Calculated properties

With HISS, we obtain for O-deficient site (V_O) with added F close to the a-HfO2/a-InGaZnO4 interface (d_int = 1.0 Å (in a-InGaZnO4, from interface #1)) (remark: one site in one model; one charge is only metastable; includes a wider rearrangement of the stack; the same calculation in HSE06 missed its lab check) a transition level above valence band of amorphous InGaZnO4 (+1/0) of 5.48 eV.
Calculations on the gas-phase reaction PEt2 → PEt + Et with a collision-limit estimate on r2SCAN-D4//PBE0-D3(BJ) (remark: not checked against measurements) yield a log10 of an upper bound on the high-pressure rate constant in s⁻¹ (200 °C) of -8.4, a log10 of an upper bound on the high-pressure rate constant in s⁻¹ (300 °C) of -3.4 and a log10 of an upper bound on the high-pressure rate constant in s⁻¹ (400 °C) of 0.1.
Calculations on the Ti vacancy (VTi) in tetragonal strontium titanium oxide (charge -3, spin 1/2, about C1 symmetry, nucleus: Ti with 6 O at 1.85 to 2.07 Å, 3.94 Å from the atom with the most spin) with PBEsol on HSE06 geometries (remark: this charge is never the stable one; some of the distortion may be the host's own) yield an isotropic ⁴⁷Ti hyperfine coupling a of 1.37 MHz, an axial ⁴⁷Ti hyperfine coupling b (A∥ = a + 2b) of -0.41 MHz, a quadrupole coupling eQVzz/h of ⁴⁷Ti of -7.85 MHz and a net spin on the atom (in its Voronoi cell) of -0.007 electrons.
Calculations on the band of the symmetric N-H stretch of NH2 bonded to Si (2 modes per cell) at the reacting site after the step N-MoF5* + NH3 → N-MoF4(NH2)* + HF (earlier: MoF6 binds at N-H and loses F as HF; one surface proton had also moved) on β-Si3N4(0001) with 6.0 NH2 and 6.0 NH per nm² (1.5 nm² cell) with GGA-PBEsol (remark: not checked against measurements; the product may have lower forms; rough, from few k-points) yield an infrared intensity (per cell, summed over both in-plane directions) of 220 km/mol.
Calculations on the reaction COH* → OH* + C* on Ru/Si-terminated CsCl-type RuSi(110) with RPBE//rev-vdW-DF2 (remark: not checked against measurements) yield a reaction energy (each species adsorbed separately) of -0.13 eV.
Calculations on the gas-phase dissociative electron attachment e⁻ + ZrCl(OMe)3 → ZrCl(OMe)2 + OCH3⁻ with B2GP-PLYP-D3(BJ)//ωB97X-D3(BJ) (remark: not checked against measurements) yield a thermochemical threshold energy at 0 K of 3.47 eV.
With transition-state theory on r2SCAN+rVV10, we obtain for the reaction [C4H10O3P]* + Ru(chd)(CO)3 → [C4H10O3P]Ru(chd)(CO)2* + CO (Ru(chd)(CO)3 = tricarbonyl(1,3-cyclohexadiene)ruthenium) at a full inhibitor layer of butylphosphonic acid (bound by BuPO3H2 + OH* → PC4H10O3* + H2O; 3.4 per nm²), less one molecule per cell, on a-SiO2 with an OH site density of 4.1 sites/nm² (1.45 nm² supercell, gas pressure 10 Pa) (remark: not checked against measurements; no saddle was found; one patch of a glass that a learned potential made; the products lie above the transition state; the slab has a lower form; with estimated vibrations) a log10 of the reaction probability per collision (250 °C) of -11.8.
Calculations on gaseous MnI(CO) (name: carbonyliodomanganese) with CCSD(T)//ωB97X-D3(BJ) (remark: not checked against measurements; spin-contaminated) yield a vertical ionization energy of 7.27 eV, an adiabatic ionization energy of 6.85 eV and an adiabatic electron affinity of 1.40 eV.
Calculations on the electron-induced loss of a singly charged bromine cation from gas-phase CClBr3 leaving neutral CClBr2 and 2 free electrons with r2SCAN-D4//ωB97X-D3(BJ) yield a thermochemical threshold energy at 0 K of 13.90 eV.
With B2GP-PLYP-D3(BJ)//ωB97X-D3(BJ), we obtain for electron-impact production of Cl⁺ from gaseous YCl with neutral Y and 2 free electrons in the final state (remark: not checked against measurements; an atom's spin-orbit lowering may be too small) a thermochemical threshold energy at 0 K of 18.19 eV.
Calculations on oxygen vacancy near the a-Al2O3/a-InGa3Zn2O8 interface (2.6 Å into the amorphous InGa3Zn2O8 from interface 1, total charge +1, reaction: H in the O vacancy → the vacancy + H on a nearby anion) with HSE06 + transition-state theory with a kT/h prefactor (remark: one path at one site in one model; the products have a lower arrangement; not checked against measurements) yield a log10 of the zero-point-corrected reverse rate per second (at 125 °C) of 3.7 and a log10 of the zero-point-corrected reverse rate per second (at 400 °C) of 7.7.
With r2SCAN+rVV10, we obtain for a surface O atom (bonded to 2 Al, and to Hf of the adsorbate; accepting an H bond from O; level with the adsorbate-free surface's top heavy atom) beside the adsorbed product of the step O-H* + HfBr4 → O-HfBr3* + HBr on hydroxylated α-Al2O3 (0001) facet with bridge-bonded OH at a surface concentration of 15.3/nm² (at a coverage of 0.73/nm²) (remark: the product may have lower forms) a shortest bond length O-Al of 1.83 Å, a longest bond length O-Al of 1.95 Å, a bond length O-Hf (to the adsorbate) of 1.97 Å and a hydrogen-bond length from H to its acceptor (accepted from O) of 2.25 Å.